Simulation summary

Crystal  Theory  Remark  Result
film of LuPd(110) on Pd20Te7(11-20)  r2SCAN+rVV10  -  work of separation 2.91 J m⁻²; smallest cross-interface atomic separation 2.63 Å; contact potential difference (CPD) -1.34 eV
film of hexagonal C(0001) on cubic ZrO2(111)  r2SCAN+rVV10  this method failed a lab check: work of separation  work of separation 0.39 J m⁻²
film of tetragonal ZrO2(001) on Cu2ZnGeSe4(001)  r2SCAN+rVV10  -  work of separation 0.36 J m⁻²; smallest cross-interface atomic separation 2.09 Å; interface dipole barrier -0.52 eV
film of fcc Co(111) on trigonal La2O3(0001)  r2SCAN+rVV10  this method failed a lab check: work of separation  work of separation 1.34 J m⁻²
film of SnSe2(0001) on tetragonal BaTiO3(100)  r2SCAN+rVV10  -  work of separation 0.44 J m⁻²; smallest cross-interface atomic separation 3.34 Å
I-42d ZnSiAs2(110) on P-4m2 InGaP2(112) [zincblende (110)], fit 3  r2SCAN+rVV10  -  work of separation 1.80 J m⁻²; min. cross-interface atomic distance 2.28 Å; interface dipole potential step 0.13 eV
film of YPt2(100) on LaSeF(10-10)  r2SCAN+rVV10  this method failed a lab check: work of separation  work of separation 1.37 J m⁻²
film of hexagonal Si3N4(0001) on CaI2(0001)  r2SCAN+rVV10  -  work of separation 0.46 J m⁻²; smallest cross-interface atomic separation 2.89 Å; interface dipole barrier 1.78 eV